Calculated properties

| Formula | Space group | Functional | Remark | Mean Fermi velocity ⟨vF⟩ [10⁵ m/s] |
|---|---|---|---|---|
| Sn₂AuAg | P4/mmm | r2SCAN meta-GGA | doubtful | 8.979 |